Ca2PtCu3Ga4 (P-4m2); DFT-r2SCAN; ρλ along the worst axis: 32.5 ×10⁻¹⁶ Ω m²
Bi4Co6O19 (R3); r²SCAN+U; ρλ along the worst axis: 148 ×10⁻¹⁶ Ω m²; spin polarisation of the current: -99 %
LaRhPt (Imma); DFT-r2SCAN; ρλ along the worst axis: 14.9 ×10⁻¹⁶ Ω m²
ScGa4 (Imma); DFT-r2SCAN; ρλ along the worst axis: 21.7 ×10⁻¹⁶ Ω m²
Sm2CdGe2 (P4/mbm); DFT-r2SCAN; ρλ along the worst axis: 42.1 ×10⁻¹⁶ Ω m²
Bi4SeS2 (R-3m); r²SCAN+rVV10; ρλ along the worst axis: 314 ×10⁻¹⁶ Ω m²
La5Fe2B6 (R-3m); DFT-r2SCAN; ρλ along the worst axis: 52.6 ×10⁻¹⁶ Ω m²
NbPd2Pt9 (P4/mmm); DFT-r2SCAN; ρλ along the worst axis: 12.0 ×10⁻¹⁶ Ω m²
La3Pd3In2Sn (Amm2); DFT-r2SCAN; ρλ along the worst axis: 29.4 ×10⁻¹⁶ Ω m²
Ru2InSn (P4/mmm); DFT-r2SCAN; ρλ along the worst axis: 13.9 ×10⁻¹⁶ Ω m²
Cr2Ni6Ru (C2/m); DFT-r2SCAN; ρλ along the worst axis: 19.4 ×10⁻¹⁶ Ω m²
Mg2Ag5Zn (Pbam); DFT-r2SCAN; ρλ along the worst axis: 10.6 ×10⁻¹⁶ Ω m²
Y8Ir (P-62m); DFT-r2SCAN; ρλ along the worst axis: 89.3 ×10⁻¹⁶ Ω m²; spin polarisation of the current: 15 %
Mn2Fe2NiIrGa2 (P-4m2); DFT-r2SCAN; ρλ along the worst axis: 74.2 ×10⁻¹⁶ Ω m²
BaMgAu4In2 (R-3m); DFT-r2SCAN; ρλ along the worst axis: 39.4 ×10⁻¹⁶ Ω m²
BaPd2In2 (I4/mmm); DFT-r2SCAN; ρλ along the worst axis: 76.8 ×10⁻¹⁶ Ω m²
Ti5Co4Ni (P4/mmm); DFT-r2SCAN; ρλ along the worst axis: 62.1 ×10⁻¹⁶ Ω m²
MoAl3 (C2/m); DFT-r2SCAN; ρλ along the worst axis: 969 ×10⁻¹⁶ Ω m²
CrNi3 (I4/mmm); DFT-r2SCAN; ρλ along the worst axis: 11.4 ×10⁻¹⁶ Ω m²; spin polarisation of the current: -1 %
Nb2Ni2Sn (Cmmm); DFT-r2SCAN; ρλ along the worst axis: 20.5 ×10⁻¹⁶ Ω m²
Au4GaSnSb2 (I4/mmm); DFT-r2SCAN; ρλ along the worst axis: 10.7 ×10⁻¹⁶ Ω m²
La2SnBi (Cmcm); r²SCAN+rVV10; ρλ along the worst axis: 68.2 ×10⁻¹⁶ Ω m²
SrRhPtGe2 (I-4m2); DFT-r2SCAN; ρλ along the worst axis: 16.8 ×10⁻¹⁶ Ω m²
SrMgPd (P4/nmm); DFT-r2SCAN; ρλ along the worst axis: 42.0 ×10⁻¹⁶ Ω m²